Simulation summary

Within LDA, copper(I) phosphate (Cu3PO4) in P-3m1, no. 164 (remark: doubtful: it includes the strain energy of another functional's geometry) is found to have a heat of formation of -1.37 eV/atom.

SrInF6 in Fm-3m, no. 225 (same cell size and shape as CaInF6) was studied in LDA, where its DOS near E_F (about ±0.2 eV) equals 1.489 states/eV per atom.

BeMgZn2S4 in P-42m, no. 111 was studied in LDA, where its average high-frequency dielectric constant equals 5.489, its zero-frequency electronic refractive index (directional average) equals 2.343 and its n_e − n_o equals -0.001.

Within BEEF-vdW, BaLa2Co in R3m, no. 160 is found to have a heat of formation of -0.05 eV/atom.

Within PET-OMat-S (machine-learned potential), ordered Ca2NCl0.5I0.5 in R-3m, no. 166 is found to have a volume per atom of 21.2 A^3/atom.

Measurements on unstrained VO2 (low-temperature phase, P21/c) find a highest zone-centre phonon of 710 cm⁻¹ (infrared-active, E perpendicular to a_m, infrared spectroscopy). Within r²SCAN, rutile vanadium dioxide in P4_2/mnm, no. 136 (+2% strain along the [110] axis, no transverse cell relaxation) (remark: without LO-TO splitting) is found to have an ω_max(Γ) of 618 1/cm.

Within r²SCAN+SOC, ordered Cs0.5K0.5MgSb0.25As0.75 in I4mm, no. 107 is found to have a volume per atom of 30.9 A^3/atom.

Within DSH, CsKSe in P4/nmm (on the lattice of CsKS) is found to have a calculated bandgap of 4.28 eV.

Within r²SCAN, Ga3AsSb2 in P-3m1, no. 164 (same cell size and shape as In3AsSb2) is found to have an avg. NN distance r_NN of 2.860 angstrom and an average Ga-site bond length (6 nearest neighbors) of 2.993 angstrom.

Within HSE12s, BaSrMnTeO6 in F-43m, no. 216 (remark: not the ground state) is found to have a net magnetization of 0.50 μB per atom.

RuAl2 in Fddd, no. 70 (-1.5% axial strain in the [010] direction) was studied in PBEsol (remark: without LO-TO splitting), where its ω_max(Γ) equals 468 1/cm.

Eu2AgMg in Amm2, no. 38 was studied in r²SCAN (remark: doubtful: it relaxed to a cell whose proportions differ from the given one's by over 8%), where its volume per atom equals 31.5 A^3/atom.

Within HSE06, W5AlN6 in P3m1, no. 156 is found to have a volume per atom of 11.4 A^3/atom.

Within PBEsol, Co2AlSi in Fm-3m, no. 225 ((110) in-plane biaxial strain of +1.6%) is found to have a net magnetization of 0.28 μB per atom.

Within LDA, NiAsTe in Pmn2_1, no. 31 is found to have an elastic Debye temperature θ_D of 311.5 K.

Within PBEsol, K2Na2TiTe4 in C222, no. 21 ((100) in-plane biaxial strain of +2%) is found to have a calculated minimum direct band gap of 1.222 eV.

Ni2PtAg3Bi6 in R-3, no. 148 ((0001) in-plane biaxial strain of +0.5%) was studied in optB88-vdW, where its DOS near E_F (about ±0.4 eV) equals 0.410 states/eV per atom.

SrPd2Al3 in P6/mmm, no. 191 (same cell size and shape as SrCu2Al3) was studied in HSE06, where its minimum optical phonon frequency ω_min at the Γ point (imaginary modes negative) equals 100.2 1/cm.

Within PET-OMAD-S (machine-learned potential), BaAgGe3 in Fmm2 is found to have a volume per atom of 22.4 A^3/atom.

RbKAuAs in P2_1/m, no. 11 was studied in HSE06 (remark: doubtful: it includes the strain energy of another functional's geometry), where its heat of formation equals -0.54 eV/atom.

Ba4PdP in P2/m was studied in r²SCAN (remark: doubtful: the cell may not be fully relaxed), where its max. Γ phonon freq. (computed cell) equals 208.9 1/cm.

Ta3C2Si in P6_3/mmc, no. 194 was studied in HSE06, where its volume per atom equals 12.7 A^3/atom.

BeZn2Te3 in Imm2 was studied in PBEsol, where its static k value equals 10.5.

Within PBEsol+SOC, BaAuZn2 in R3m, no. 160 is found to have a DOS near E_F (about ±0.2 eV) of 0.541 states/eV per atom and a Fermi velocity averaged over the Fermi surface of 5.467 10⁵ m/s.